First-principles data

## Al/Ir-terminated IrAl(110) with one outermost Al atom replaced by I, off-site relaxation of I
rev-vdW-DF2 results
Δz of I from the topmost clean-surface atoms (positive outward): 1.19 Å
Δr(I) relative to the lattice site: 1.19 Å
d_min(I–Ir): 2.93 Å
d_min(I–Al): 3.35 Å
Bader charge of the iodine atom: -0.03 e
maximum relaxation distance of any host atom: 0.14 Å

## I in place of one Al atom 2.9 Å below the Al-terminated NiAl(100) surface
rev-vdW-DF2 results
Δz of I from the topmost clean-surface atoms (positive outward): -2.83 Å
Δr(I) relative to the lattice site: 0.02 Å
d_min(I–Ni): 2.59 Å
d_min(I–Al): 2.96 Å
Bader charge of the iodine atom: -0.33 e
maximum relaxation distance of any host atom: 0.30 Å

## single I-for-Si substitution 2.1 Å under the terminating Sc plane of ScSi(010), axes c < a < b
rev-vdW-DF2 results
Δz of I from the topmost clean-surface atoms (positive outward): -2.30 Å
Δr(I) relative to the lattice site: 0.23 Å
d_min(I–Sc): 2.72 Å
d_min(I–Si): 3.13 Å
Bader charge of the iodine atom: -0.99 e
maximum relaxation distance of any host atom: 0.56 Å

## single I-for-Mo substitution 1.5 Å under the terminating Si plane of Mo3Si(110), off-site relaxation of I
rev-vdW-DF2 results
remark: metastable, as the impurity lies lower away from the site
Δz of I from the topmost clean-surface atoms (positive outward): 0.53 Å
Δr(I) relative to the lattice site: 2.06 Å
d_min(I–Si): 2.64 Å
d_min(I–Mo): 3.03 Å
Bader charge of the iodine atom: -0.35 e
maximum relaxation distance of any host atom: 0.42 Å

## substitutional I on one Si site 0.5 Å below the Si-terminated (112) surface of tetragonal WSi2, off-site relaxation of I
rev-vdW-DF2 results
Δz of I from the topmost clean-surface atoms (positive outward): 1.18 Å
Δr(I) relative to the lattice site: 1.99 Å
d_min(I–Si): 2.63 Å
d_min(I–W): 2.88 Å
Bader charge of the iodine atom: -0.36 e
maximum relaxation distance of any host atom: 0.55 Å

## one iodine atom incorporated on the silicon sublattice of NiSi at 5.0 Å below the Ni/Si-terminated (010) face, crystal axes b, a, c in order of increasing length
rev-vdW-DF2 results
Δz of I from the topmost clean-surface atoms (positive outward): -4.85 Å
Δr(I) relative to the lattice site: 0.16 Å
d_min(I–Ni): 2.42 Å
d_min(I–Si): 2.92 Å
Bader charge of the iodine atom: 0.04 e
maximum relaxation distance of any host atom: 0.33 Å

## single I-for-Ir substitution 3.5 Å under the terminating Si plane of IrSi(011), crystal axes b, a, c in order of increasing length
rev-vdW-DF2 results
remark: a whole plane shifted sideways, so it may depend on the slab's size; metastable, as a structure with a displaced host atom lies lower
Δz of I from the topmost clean-surface atoms (positive outward): -3.43 Å
Δr(I) relative to the lattice site: 0.43 Å
d_min(I–Si): 2.58 Å
d_min(I–Ir): 2.79 Å
Bader charge of the iodine atom: -0.10 e
maximum relaxation distance of any host atom: 0.69 Å

## Al/Sc-terminated Al3Sc(111) with one Al atom 2.5 Å below the surface replaced by I
rev-vdW-DF2 results
remark: metastable, as the impurity lies over 1 eV lower away from the site
Δz of I from the topmost clean-surface atoms (positive outward): -2.36 Å
Δr(I) relative to the lattice site: 0.16 Å
d_min(I–Sc): 2.80 Å
d_min(I–Al): 2.99 Å
Bader charge of the iodine atom: -1.01 e
maximum relaxation distance of any host atom: 0.39 Å